First-principles data

Cu4 Ge2 Mn3(10-10) surface (space group P-62m, #189), 6.0 Å thick / PBEsol+DMFT / maximum long-time d-shell magnetic moment in the paramagnetic phase 3.757 Bohr magnetons / maximum instantaneous local moment of a d shell 3.857 Bohr magnetons